Simulation summary

1. antipolar Pbca phase of ZrO$_{2}$ with La substituted on 6.25% of the cation sites and 1.56% of the O sites vacant for charge compensation, in-plane cell vectors of the polar phase's (001) plane scaled by +3% biaxial strain, own orientation of lowest energy, one special quasi-random Zr$_{30}$La$_{2}$O$_{63}$ cell: GGA-PBEsol (remark: not checked against measurements) shortest edge of the pseudocubic cell 4.929 Å, middle edge of the pseudocubic cell 5.228 Å, longest edge of the pseudocubic cell 5.443 Å
2. HfO$_{2}$ in the orthorhombic Pbcn structure with 6.25% Al and 6.25% V substitution on the cation sublattice, relaxed lattice parameters and positions (zero stress), one Hf$_{28}$Al$_{2}$V$_{2}$O$_{64}$ SQS, no configurational averaging: r2SCAN+rVV10 (remark: not checked against measurements) shortest edge of the pseudocubic cell 4.855 Å, middle edge of the pseudocubic cell 5.136 Å, longest edge of the pseudocubic cell 5.647 Å
3. antipolar Pbca phase of Hf$_{0.5}$Zr$_{0.5}$O$_{2}$ with Gd substituted on 12.5% of the cation sites and 3.12% of the O sites vacant for charge compensation, in-plane cell vectors of the polar phase's (001) plane scaled by +2% biaxial strain, own orientation of lowest energy, one special quasi-random Hf$_{14}$Zr$_{14}$Gd$_{4}$O$_{62}$ cell: r2SCAN+rVV10 (remark: not checked against measurements) shortest edge of the pseudocubic cell 5.006 Å, middle edge of the pseudocubic cell 5.189 Å, longest edge of the pseudocubic cell 5.373 Å
4. polar o-ZrO$_{2}$ with 6.25% of the cations replaced by Mg and 3.12% of the O sites left vacant as compensation, in-plane cell vectors of the polar phase's (001) plane scaled by +2% biaxial strain, own orientation of lowest energy, one special quasi-random Zr$_{30}$Mg$_{2}$O$_{62}$ cell: r2SCAN meta-GGA (remark: not checked against measurements) shortest edge of the pseudocubic cell 5.025 Å, middle edge of the pseudocubic cell 5.179 Å, longest edge of the pseudocubic cell 5.362 Å